| compound | case | functional | remark | result |
|---|---|---|---|---|
| bcc Mo symmetric tilt Σ9 (221)/[1-10] GB with Ti solute | one solute per 0.89 nm² of boundary area | DFT (PBEsol) | only its sign in r2SCAN was checked against measurements | change in ideal work of separation per segregant atom, Rice-Wang thermodynamic model, segregant at its most favourable site on either fracture surface (negative if embrittling) 0.03 eV |
| Al-doped Σ13 (320)[001] symmetric tilt grain boundary in fcc Cu | one solute per 0.69 nm² of boundary area | r2SCAN meta-GGA | only its sign was checked against measurements | change in ideal work of separation per segregant atom, Rice-Wang thermodynamic model, segregant at its most favourable site on either fracture surface (negative if embrittling) 0.13 eV; areal change in separation energy caused by the solute, for the most favorable site on either fracture surface 0.03 J/m² |